Calculated properties

Compound  Symmetry  Case  Functional  Remark  Result
InAl2SbAs2  Cm  -  DFT (r2SCAN)  -  V/N 26.7 Å³ per atom
CaIInO2  C2/m, monoclinic  -  revM11  -  calculated direct gap E_g,dir 7.952 eV
LaNi4Cu  F-43m  -  HISS  -  V/N 14.1 Å³ per atom
CGe3Si2  I-4m2, tetragonal  -  DFT-PBEsol  -  B_0 98 GPa
ordered CdBeS0.5Te1.5  P3m1, trigonal  -  r2SCAN+SOC  -  hole effective mass (harmonic mean over directions) 0.277 m₀
Cl2F2V  P2/c, monoclinic  under 6 GPa  r2SCAN+D3(BJ)  -  magnetic moment 0.20 μB/atom
CuIn2PS2  I-4m2, tetragonal  -  DFT (r2SCAN)  without LO-TO splitting  maximum zone-center phonon frequency (no LO-TO splitting) 333 cm⁻¹
GeIrTi  P-6m2, hexagonal  +1.5% uniaxial deformation along [0001]  DFT (r2SCAN)  -  lowest zone-centre optic mode frequency (negative when imaginary) 109.5 cm⁻¹
ordered LaAl1.5Ga0.5  Pmm2, orthorhombic  -  DFT (r2SCAN)  -  ρ 4.698 g cm⁻³; mean nearest-neighbor separation 2.810 Å; lattice parameter a 4.406 Å; b-axis lattice constant 4.500 Å; lattice parameter c 7.637 Å; mean distance d_avg of the 3 nearest atoms from the Ga site 2.528 Å
Rb2NaGaI4  P2/m  -  PET-OMat-S (machine-learned potential)  -  E_f -1.25 eV/atom
AgFeI4  I-4, tetragonal  -  B1WC  not the ground state  maximum local spin moment 3.737 μB
L12 CrNi3  Pm-3m, cubic  +2% uniaxial deformation along [001]  WC  -  magnetic moment 0.55 μB/atom
Al3Ga3S3Se2Te  P31m, trigonal  +2% (0001) biaxial strain  rVV10  -  lowest zone-centre optic mode frequency (negative when imaginary) 68.00 cm⁻¹
ordered K0.5Rb1.5In2PbSn  I4mm, tetragonal  -  hybrid DFT (HSE06)  -  V/N 36.4 Å³ per atom
Co3GaSc2  R-3m, rhombohedral  under 2.5 GPa  DFT-PBEsol  -  density of states N(E) averaged over approximately E_F ± 0.2 eV 1.193 states/eV per atom
GeO6SSr  P312, trigonal  -  DFT (LDA)  -  direction-averaged optical dielectric constant 3.371; direction-averaged n(0) 1.836; double refraction (n_e − n_o) -0.119